[rigid-ion Morse (force field)] BaZn2MgSi2O8 [P-3]: volume = 11.8 Å^3/atom
[r2SCAN+rVV10] ScAgCuMg [F-43m]: calculated electronic band gap = 0.00 eV
[PET-OMat-S (machine-learned potential)] ordered Mg0.5Cd0.5Te [R3m]: average lattice thermal conductivity at 300 K = 5.850 W/m-K, κL (⊥ c, 300 K) = 6.159 W/m-K, κL,c(300 K) = 5.232 W/m-K, mean phonon thermal conductivity κph at 300 K, excluding phonon-isotope scattering = 5.981 W/m-K
[PBEsol] ZrZn7 [Fm-3m]: calculated electronic band gap = 0.00 eV